DFT results

Au on Si's site next to interstitial H in diamond cubic Si [Fd-3m] (charge 0, spin 1, about Cs symmetry, nucleus: Si with 4 Si at 2.36 Å, 5.97 Å from the atom with the most spin, mean of 2 alike) was studied in PBEsol on HSE06 geometries (remark: the ground state is unsure; the isotropic part lacks core polarization), where its isotropic ²⁹Si hyperfine parameter A_iso equals -11.1 MHz and its silicon-29 dipolar hyperfine coupling constant (A∥ − A_iso)/2 equals -2.25 MHz.